## Br adsorbed on clean Mo(100), coverage 5.1 nm⁻², reaction HBr(g) → Br(surface) + 1/2 H2(g), 0.79 nm² supercell
r2SCAN+rVV10 results
remark: this method missed its lab check; r2SCAN+rVV10's magnetism here may be an artefact
integral reaction energy at this coverage, averaged from zero coverage: -2.72 eV

## HBr on clean anatase TiO$_2$(001), coverage 0.78 per nm², reacted: split into Br (on Ti) and H (on O), 1 Br-H bond opened
ωB97M-V//r2SCAN+rVV10 results
remark: not checked against measurements; the real surface's reconstruction is left out; the surface is metastable, as it has a lower form; other products may be lower
adsorption energy of the reacted state relative to the gas-phase molecule (negative if exothermic): -2.20 eV

## InSb, $\mathrm{Re_{In}}$
HSE results
remark: an unsure finite-size correction; spin-orbit coupling matters here, and is left out; less sure for a partly filled d or f shell; a charge may not be stable; this method missed its lab check
(1+/0) CTL above the VBM: 0.03 eV
(1+/0) CTL below the CBM: 0.33 eV

## reactant complex of the gas-phase ligand exchange Ti(CH3)2Cp2 + AlCl3 → Ti(CH3)Cp2Cl + Al(CH3)Cl2, spin singlet
PBE0-D3(BJ)//ωB97X-D3(BJ) results
remark: not checked against measurements
relative enthalpy at 298 K (vs. separated reactants): -102.2 kJ/mol

## amorphous 3:1:1 indium-gallium-zinc oxide, O atom (bonded to 2 Ga and 1 Zn; 2.77 Å from the defect) at an O vacancy holding two H (charge 0; as two H on metals; the missing O was bonded to 4 In; nearest metals In at 2.1 Å, In at 2.2 Å, In at 2.4 Å, In at 2.6 Å and In at 3.8 Å)
r²SCAN results
remark: not checked against measurements; a learned potential made the glass; the structure isn't a minimum in HSE06; with the core hole its sign may differ
initial-state O 1s core-level shift (CLS) from the mean O binding energy in the defect-free film: 0.16 eV
ΔE$_B$(O 1s, initial state) with respect to the same site in the defect-free cell: 0.04 eV

## TiO$_2$:Zn,Ta (α-PbO$_2$ type, 4 Zn_Ti + 8 Ta_Ti per 12 f.u.), lowest-energy configuration found, relaxed to zero stress, space group P$\bar{1}$
r2SCAN+rVV10 results
remark: not checked against measurements; the α-PbO2-type cell's phonons weren't tested
⟨Ta–X⟩ bond length: 1.967 Å
Ta effective coordination number: 5.5
⟨Zn–X⟩ bond length: 2.087 Å
Zn effective coordination number: 5.7

## borophosphosilicate glass (Si$_{28}$B$_6$P$_4$O$_{75}$, B:P:Si = 3:2:14), reaction B-O + H2S → B-SH + H-O of one molecule with one B-O bond, at a representative 1.38 Å B–O bond, attacked B coordinated by 3 O, leaving O by 1 B and 1 P, B–O–P angle 142°
r2SCAN on r2SCAN+rVV10 geometries results
remark: not checked against measurements; the glass is a bond-switching model
reactant complex energy with respect to the isolated molecule and the empty glass: 0.19 eV

## bare amorphous InGaZnO4, C atom (bonded to H, 2 C and Co; one of 5 alike) of intact adsorbed CoCp(CO)2, coverage 0.86 per nm²
r2SCAN ΔSCF on r2SCAN+rVV10 geometries results
remark: not checked against measurements; one small patch, and a learned potential made the glass; a bond of the surface opens
core-level C 1s binding-energy shift (relative to C bonded to H, 2 C and Co in gaseous CoCp(CO)2): -0.03 eV
initial-state part of the C 1s shift (relative to C bonded to H, 2 C and Co in gaseous CoCp(CO)2): 1.04 eV